formula & space group & system & theory & electron affinity [eV] \\
\hline
Pb2S3SeSn2(1 1 0) surface & No. 99 & 11.7 Å thin film & LDA & 3.5 \\
Fr3IO(10-10) surface & No. 194 & 21.1 Å thin film & r2SCAN & 1.5 \\
AsF6K(0 0 1) surface & No. 12 & 4.2 Å thin film & HSE12 & 2.3 \\
AlGa2P3(0 1 0) surface & No. 9 & 5.8 Å thin film & LDA & 5.1 \\